{"compound": "ordered Si2.5Ge0.5N4", "space_group": "Cc, monoclinic", "system": "+2% equibiaxial strain in (001), other strain components zero", "method": "PBEsol", "average electron effective mass [m_0]": 0.46}
{"compound": "In2Al5As7", "space_group": "I-4m2, tetragonal", "system": "-1.5% (110) biaxial strain", "method": "PBEsol", "average electron effective mass [m_0]": 0.15}
{"compound": "SnMgS2", "space_group": "P-6m2, hexagonal", "method": "LDA", "average electron effective mass [m_0]": 0.23}
{"compound": "Cd3ZnS2Se2", "space_group": "R3m, rhombohedral", "system": "+3% equibiaxial strain in (11-20), other strain components zero", "method": "PBEsol", "average electron effective mass [m_0]": 0.07}
{"compound": "maricite-type NaMnPO4", "system": "-1% (100) biaxial strain", "method": "r2SCAN", "remark": "not the ground state", "average electron effective mass [m_0]": 0.46}
{"compound": "SnGeN2", "space_group": "Ima2", "system": "+1.5% biaxial strain in the (001) plane, other dimensions held", "method": "PW91", "average electron effective mass [m_0]": 0.29}
{"compound": "CsKTeCl6", "space_group": "F-43m, cubic", "system": "+2% strain applied along the [110] axis", "method": "PBE", "remark": "doubtful", "average electron effective mass [m_0]": 0.69}
{"compound": "ordered Ga0.875Al0.125As", "space_group": "Cm, monoclinic", "system": "-1% (100) biaxial strain", "method": "PBE", "average electron effective mass [m_0]": 0.03}
{"compound": "In2Ga2SSe3", "space_group": "P3m1", "system": "-2% biaxial strain in the (0001) plane", "method": "PBE+D3(BJ)", "average electron effective mass [m_0]": 0.13}
{"compound": "chalcopyrite MgSiN2", "system": "-0.5% strain applied along the [001] axis", "method": "SCAN", "remark": "doubtful: the differences between the cells may be largely numerical noise or rounding", "average electron effective mass [m_0]": 0.42}
{"compound": "bixbyite Ga2O3", "method": "r2SCAN", "average electron effective mass [m_0]": 0.25, "expt.": "Ga2O3 (β, C2/m): electron mass = 0.28 m_e (isotropic average, n-type, optical Hall effect)"}
{"compound": "α-LiSiNO", "system": "-3.6% strain applied along the [010] axis", "method": "PBE", "average electron effective mass [m_0]": 0.49}
{"compound": "elpasolite Cs2KInF6", "system": "+4.5% [110]/[001] shear strain", "method": "PBE", "average electron effective mass [m_0]": 0.57}
{"compound": "In2GaAlS6", "space_group": "Cm, monoclinic", "method": "LDA", "average electron effective mass [m_0]": 0.17}
{"compound": "SrBaHf2O6", "space_group": "P4/mmm, tetragonal", "method": "vdW-DF-cx", "average electron effective mass [m_0]": 0.46}
{"compound": "Ta2O5", "space_group": "Pmm2, orthorhombic", "system": "+0.75% [001]/[100] shear strain", "method": "r2SCAN", "average electron effective mass [m_0]": 0.59}
{"compound": "Sc2In3GaN6", "space_group": "Cm, monoclinic", "system": "+1.2% (001) biaxial strain", "method": "PBEsol", "average electron effective mass [m_0]": 0.18}
{"compound": "CuInBr4", "space_group": "C2/m, monoclinic", "system": "at the lattice parameters of CuGaBr4", "method": "LDA", "remark": "doubtful: the gap is so narrow that the bands may be inverted", "average electron effective mass [m_0]": 0.65}
{"compound": "Zn4GeSiO8", "space_group": "I-4, tetragonal", "system": "+3% strain applied along the [100] axis", "method": "PBEsol", "average electron effective mass [m_0]": 0.29}
{"compound": "WMoS2Se2", "space_group": "P-6m2, hexagonal", "method": "LDA", "average electron effective mass [m_0]": 0.48}
{"compound": "YAlN2", "space_group": "P3m1, trigonal", "method": "PBEsol", "average electron effective mass [m_0]": 0.25}
{"compound": "GeBi4Te7", "space_group": "P-3m1, trigonal", "system": "+3% (0001) biaxial strain", "method": "r2SCAN", "average electron effective mass [m_0]": 0.13, "expt.": "GeBi4Te7 (P-3m1): electron mass = 0.27 m_e (298 K, conductivity mass, strongly degenerate n-type, plasma-edge reflectivity)"}
{"compound": "YScGa2O6", "space_group": "P21/c, monoclinic", "system": "-1% (001) biaxial strain", "method": "LDA", "average electron effective mass [m_0]": 0.39}
{"compound": "ordered Cd0.2Zn0.8O", "space_group": "R3m, rhombohedral", "method": "BLYP", "average electron effective mass [m_0]": 0.10}
{"compound": "Ca6PBiCl6", "space_group": "P4/mmm, tetragonal", "method": "PBEsol", "average electron effective mass [m_0]": 0.42}
{"compound": "GaAs", "method": "LDA", "average electron effective mass [m_0]": 0.02, "expt.": "electron mass = 0.067 m_e (bulk)"}
{"compound": "Ge3Si7", "space_group": "Imm2", "system": "-0.8% biaxial strain in the (001) plane", "method": "GFN1-xTB (tight binding)", "remark": "doubtful: the gap is so narrow that the bands may be inverted", "average electron effective mass [m_0]": 0.40}
{"compound": "HfZrGe2O8", "space_group": "Amm2, orthorhombic", "method": "PBEsol", "average electron effective mass [m_0]": 0.25}
{"compound": "ordered Ga0.625Al0.375Se", "space_group": "P3m1, trigonal", "system": "+2% (0001) biaxial strain", "method": "r2SCAN+rVV10", "average electron effective mass [m_0]": 0.52}
{"compound": "Ga2AlN3", "space_group": "Immm, orthorhombic", "system": "-0.5% strain applied along the [001] axis", "method": "optB88-vdW", "average electron effective mass [m_0]": 0.29}
{"compound": "ordered AlP0.5As0.5", "space_group": "P3m1, trigonal", "system": "-1.5% (11-20) biaxial strain", "method": "PBE+D3", "average electron effective mass [m_0]": 0.34}
{"compound": "As2O5", "space_group": "Fdd2, orthorhombic", "system": "-1.2% (100) biaxial strain", "method": "LDA", "average electron effective mass [m_0]": 0.64}